Simulation summary

(110)-oriented NiPt3Fe2 surface (No. 123), 5.7 Å thick layer / PET-OMat-S (machine-learned potential) / surface energy σ: 2.2 J/m2
(001)-oriented Mo8W3Ta surface (No. 71), 14.2 Å thick layer / PET-MAD-S 1.6 (machine-learned potential) / surface energy σ: 3.5 J/m2
(10-10)-oriented ZnMn2C surface (No. 194), 9.7 Å thick layer / hybrid DFT (HSE06) (remark: doubtful: it includes the strain energy of another functional's geometry) / surface energy σ: 1.6 J/m2
(010)-oriented SrS2 surface (No. 15), 11.2 Å thick layer / MACE-MPA-0 (machine-learned potential) / surface energy σ: 0.7 J/m2
(100)-oriented SnPd8As2 surface (No. 2), 8.9 Å thick layer / rev-vdW-DF2 (remark: doubtful: it includes the strain energy of another functional's geometry) / surface energy σ: 1.3 J/m2
(0001)-oriented Pt6Y2P surface (No. 166), 11.3 Å thick layer / DFT-PBEsol / surface energy σ: 1.2 J/m2
NbNi2Sn (Fm-3m), (110) surface, 6.5 Å film / GAM (remark: doubtful: it includes the strain energy of another functional's geometry) / surface energy σ: 1.8 J/m2
(010)-oriented Ni3Fe2Mn surface (No. 38), 5.2 Å thick layer / hybrid DFT (HSE06) (remark: doubtful: it includes the strain energy of another functional's geometry) / surface energy σ: 1.6 J/m2
(010)-oriented KRbC2 surface (No. 62), 14.3 Å thick layer / HISS (remark: doubtful: it includes the strain energy of another functional's geometry) / surface energy σ: 0.3 J/m2
(110)-oriented Au2IrMg3 surface (No. 123), 8.8 Å thick layer / DFT-PBEsol / surface energy σ: 1.3 J/m2
(10-10)-oriented SrTe surface (No. 194), 8.0 Å thick layer / DFT (LDA) (remark: doubtful: it includes the strain energy of another functional's geometry) / surface energy σ: 0.5 J/m2
BaPd4Ge4 (I4/m), (100) surface, 8.6 Å film / DFT-PBEsol / surface energy σ: 0.8 J/m2
(110)-oriented Pd5ZrSc4 surface (No. 123), 6.8 Å thick layer / MACE-MPA-0 (machine-learned potential) / surface energy σ: 1.1 J/m2
(11-20)-oriented SnCd4S3Te2 surface (No. 160), 8.3 Å thick layer / r2SCAN+SOC (remark: doubtful: it includes the strain energy of another functional's geometry) / surface energy σ: 0.1 J/m2
Y4CSn2 (I4/mmm), (100) surface, 9.5 Å film / HISS (remark: doubtful: it includes the strain energy of another functional's geometry) / surface energy σ: 1.2 J/m2
Au3InSb2 (I4/mmm), (110) surface, 11.2 Å film / DFT-PBEsol / surface energy σ: 0.5 J/m2